## RbSnICl₂ in P2₁/m
HSE06 results
theoretical band gap: 2.72 eV

## Ti3AsN2 in P63/mmc
HSE06 results
theoretical band gap: 0.00 eV

## Mn3CrSn2(PO4)6 in P1
HSE06 results
theoretical band gap: 1.66 eV

## Sc(SeO₃)(OH) in P1̄
HSE06 results
theoretical band gap: 5.69 eV